gas-phase ion-pair formation e⁻ + nPrNH2 → CH3CH2CH2NH⁺ (rearranged) + H⁻ + e⁻, parent molecule: propylamine by r²SCAN-D4//ωB97X-D3(BJ) (remark: not checked against measurements) -> 0 K thermochemical limit for the reaction 8.62 eV
the gas-phase reaction HfI(NMe2)3 → Hf(NMe2)3 + I by PBE0-D3(BJ) (remark: not checked against measurements) -> bond dissociation enthalpy, ΔH_298 399.7 kJ/mol, ΔS of reaction at T = 298 K and p = 1 bar 141 J/(mol K)
a single Cu adatom on Mo(110) with Ta in a quarter of its top layer by transition-state theory on r²SCAN+rVV10 (remark: not checked against measurements; the added element's arrangement is assumed) -> jump rate per path along the easiest diffusion direction at 25 °C 450000 s⁻¹, jump rate per path along the easiest diffusion direction at 100 °C 9.2e+06 s⁻¹, jump rate per path along the easiest diffusion direction at 250 °C 2.9e+08 s⁻¹, jump rate per path along the easiest diffusion direction at 400 °C 1.9e+09 s⁻¹
CH3CH2CH3 adsorbed on Si-terminated MnP-type RhSi(011) (axes b < a < c) by detailed balance with unit sticking on optB88-vdW//rev-vdW-DF2 (remark: the same calculation in rev-vdW-DF2 missed its lab check on binding energies) -> log10(kd/s⁻¹) for desorption at 200 °C 10.7, log10(kd/s⁻¹) for desorption at 300 °C 11.4, log10(kd/s⁻¹) for desorption at 400 °C 11.8
bare Cu(111), Cl atom (in Cl3Si; bonded to Si; one of 2 alike) of reacted SiCl4 (split into Cl3Si (on Cu) and Cl (on Cu)), coverage 1.14 per nm² by r²SCAN on r²SCAN+rVV10 geometries (remark: other products may be lower) -> initial-state Bader charge of Cl (no core hole) -0.74 e, final-state partial charge on Cl from Bader analysis, including the charge of the core hole -0.05 e, screening electrons gained by the adsorbate with the core hole (Bader count, which overstates charge transfer) 0.63, range (max − min) of Cl 2p3/2 shifts over like atoms in the initial-state approximation 0.13 eV
amorphous Si₃N₄ film surface with NH₂ and NH site densities of 4.3 and 4.3 nm⁻², respectively, reaction N-H* + MoO2Cl2 → N-MoO2Cl* + HCl at a full inhibitor layer of HCOOH (bound by HCOOH + NH2* → CHO2* + NH3; 4.3 per nm²), 1.16 nm² supercell by r²SCAN+rVV10 (remark: not checked against measurements; its edge-sharing tetrahedra may be unusually reactive; one patch of a glass that a learned potential made; the slab has a lower form) -> E(adsorbed products) − E(separated reactants) -0.57 eV
α-cristobalite SiO₂(101) surface with a coverage of 4.9 F/nm², etch step (*O)SiF3 + H(g) → *OH + SiF3(g) (H• breaking the last Si-O back bond, from the O side; once the site has reacted with 2 HF), 1.63 nm² surface cell by rev-vdW-DF2//r²SCAN+rVV10 (remark: r2SCAN+rVV10 missed its lab check on barriers; a lower path may exist; semilocal DFT tends to lower or remove radicals' barriers) -> activation barrier relative to the adsorbed reactants 1.33 eV, transition state energy ETS referenced to the free reactants 1.27 eV, Ea,rev (from adsorbed products) 1.05 eV, overall activation energy (maximum energy rise from any state to any later state, desorption included) 1.33 eV
threefold-coordinated In atom (two P neighbors, one O neighbor, one dangling bond) near the Al₂O₃/In-terminated InP(001) interface, 0.4 Å into the InP from interface 2, the lower cation-terminated (001) face of InP against Al2O3, total charge 0, reaction: In-H → bare In + H in a nearby bond by r²SCAN + harmonic transition-state theory (remark: one path at one site in one model; the bonds that change differ from those named; the products have a lower arrangement; only H's modes are counted; no tunnelling; not checked against measurements) -> kr,H/kr,D at 125 °C 2.4, kr,H/kr,D at 400 °C 1.8
aqueous Si(NH₂)₃-NHCH₃ + H₃PO₄ reaction (Si–N cleavage, SiCN cluster model), microsolvated by 3 extra waters, 1 mol/L etchant, associative route by ωB97M-V/C-PCM//B3LYP-D4 (remark: this method missed its lab check) -> relative Gibbs energy of intermediate 3 (adduct, 25 °C, separated reactants = 0) -66.5 kJ/mol, fourth transition-state free energy with respect to infinitely separated reactants (silicon–nitrogen bond cleavage, 25 °C) -31.7 kJ/mol, product-complex free energy at 25 °C, referenced to the free reactants -127.6 kJ/mol
cristobalite-like GeSe2 in I-42d, interstitial Si by HSE06 (remark: a lower state may be missing; a charge may not be stable; the host's gap may be too narrow; this method missed its lab check) -> double donor level (2+/+) above Ev 1.00 eV, double donor level (2+/+) below Ec 1.48 eV, donor level (+/0) above Ev 1.11 eV, donor level (+/0) below Ec 1.36 eV
the third transition state in the aqueous oxidation of the Ga-Sb bond of GaCl2(H2O)-SbH2 (a cluster model of GaSb) by Br2, 3 further explicit waters, etchant at 1 mol/L, multistep oxidation; at this point: Ga-Sb breaks by B3LYP-D4/C-PCM -> Ga–Sb(leaving group) distance 3.097 Å, magnitude of the imaginary vibrational frequency 75 cm-1
aqueous-phase scission of the yttrium–oxygen bond in Y(OH)F(H₂O)-OY(OH)₂(H₂O) (a molecular model for Y₂O₃) by the F⁻ ion, 1 M etchant, 3 more waters treated explicitly, bond from the metal to the incoming group forms first by ωB97M-V/SMD//B3LYP-D4 (remark: this method missed its lab check; includes the metal's uptake of water; the metal may hold too few waters; forms with a further bridge, which can be much lower, were left out) -> relative Gibbs energy of the pre-reactive complex (25 °C, separated reactants as zero) -33.8 kJ/mol, ΔG_TS1 relative to the sum of the isolated reactants (Y–F bond making, T = 25 °C) -21.1 kJ/mol, free energy at 25 °C of the intermediate with the bond unbroken and a new non-aqua ligand on the metal centre, relative to the isolated reactants -79.5 kJ/mol, Gibbs free energy of TS2 (Y–O bond cleavage) relative to the separated reactants at 25 °C -34.2 kJ/mol, product-complex free energy at 25 °C, referenced to the free reactants -36.8 kJ/mol